Simulation summary

Calculations on CdHg₂SeTe₂ (C2, #5) with RS-DDH yield a calculated band gap of 1.79 eV. With PBEsol, we obtain for the (100) SnGeTe₂ surface (Fdd2, #43) (film thickness 10.8 Å) an electron affinity of 4.48 eV. Calculations on a 2D slab of PbGe₂Br₆ (C2/m, #12) (1 ML) with LDA yield a hole mass (harmonic mean over directions) of 1.461 m_e. With HSE03, we obtain for the (100) BaSnNb₂O₈ surface (C2/m, #12) (film thickness 9.0 Å) an ionization energy of 6.81 eV. Calculations on the (111) surface of Ti3Ga (Pm-3m) (9.2 Å film) with r²SCAN yield a mean distance to the nearest neighbour of 2.763 Å, a distance between the film's outermost nuclei of 7.014 Å and a shortest distance between two atoms of 2.751 Å. With PBEsol, we obtain for MnAlB (P2/m) a lattice constant a of 2.794 Å, a lattice constant b of 2.784 Å, a lattice constant c of 8.447 Å, a density of 4.752 g/cm³, a mean distance to the nearest neighbour of 2.049 Å and a mean distance from Mn to its 6 nearest neighbours of 2.103 Å. With LDA, we obtain for the (100) Cu₂SiS₃ surface (Imm2, #44) (film thickness 10.9 Å) (remark: doubtful: it includes the strain energy of another functional's geometry) a surface energy of 0.47 J/m2. With HSE06, we obtain for P substituting for O in α-Ga2O3 (R-3c) (1 in 24) a calculated widest gap near the Fermi level of 1.711 eV, a calculated gap between filled and empty levels of 1.711 eV, a net spin moment of the cell of 1 μB and a largest spin moment on one atom of 0.379 μB. Experiment gives undoped Ga2O3 (α, corundum, R-3c) a band gap of 5.1 eV. With HSE06, we obtain for niobium at the vanadium position in C15 TaV₂ (Fd-3m, #227) (on 1 of 16 sublattice sites) a substitution energy of 0.30 eV. With HSE12, we obtain for the (010) Zn₃Se₂Te surface (Cc, #9) (film thickness 12.3 Å) (remark: doubtful: it includes the strain energy of another functional's geometry) a surface energy of 0.31 J/m2. With PBEsol, we obtain for the (100) Zr₃SiN surface (Cmcm, #63) (film thickness 6.9 Å) a surface energy of 2.47 J/m2. Calculations on titanium at the zirconium position (site 2 of 3) in HfZrC₂ (P3m1, #156) (on 1 of 9 sublattice sites) with HSE06 yield a density of states within about 0.4 eV of the Fermi level of 0.105 states/eV per atom. With HSE06, we obtain for FrNaS (Cmcm, #63) a mean electron effective mass of 0.27 m_e. With r²SCAN, we obtain for a neutral vacancy on the platinum sublattice in Hf₆PtSn (Pm-3, #200) (32-atom supercell) a mean outward shift of the defect site's first shell of neighbours of 0.084 Å and a largest shift of a host atom of 0.089 Å. With LDA+U, we obtain for ZnGa₂S₂Se₂ (P1, #1) a mean electron effective mass of 0.16 m_e. Calculations on a (100) film of Ba3Al2GeSi (about 11 Å thick (on the ordered crystal's own axes), with Cd for the outermost Al) with BEEF-vdW yield a calculated band gap of 0.00 eV. Calculations on Mg₄AgIn₅ (P4/mmm, #123) with PBEsol yield a density of states within about 0.2 eV of the Fermi level of 0.342 states/eV per atom, a shear modulus (Hill average) of 13.71 GPa, a Young's modulus (Hill average) of 37.62 GPa, an elastic constant C11 of 76.87 GPa, an elastic constant C12 of 27.92 GPa and an elastic constant C13 of 37.77 GPa. Calculations on a neutral Sc vacancy (site 1 of 3) in Sc2ZrCo3 (P-3m1) (36-atom cell) with r²SCAN yield a mean outward shift of the defect site's first shell of neighbours of 0.143 Å and a largest shift of a host atom of 0.193 Å. Calculations on a 2D slab of InSbTe₃ (P2/m, #10) (2-layer stack) with r2SCAN+D3(BJ) (remark: doubtful: the k-mesh, or the interpolation on it, may be too coarse) yield a density of states within about 0.2 eV of the Fermi level of 0.348 states/eV per atom. With r²SCAN, we obtain for Ir₂Rh₃Pt₂ (P-1, #2) a volume of 14.3 Å³/atom. With PBEsol, we obtain for sulfur at the oxygen position in Ba₂RuFeO₆ (Fm-3m, #225) (on 1 of 24 sublattice sites) (remark: not the ground state; doubtful) a substitution energy of 2.90 eV. With HSE12s, we obtain for the (010) surface of Sr2Ag2In (C2/c) (6.1 Å film) a work function of 2.79 eV. Calculations on the (001) Rh₈Sn surface (I4/mmm, #139) (film thickness 5.8 Å) with PBEsol yield a surface energy of 2.47 J/m2. With HSE06, we obtain for a neutral vacancy on the calcium sublattice in Ca₂Zn₇Al (P-4m2, #115) (30-atom supercell) a density of states within about 0.4 eV of the Fermi level of 0.431 states/eV per atom.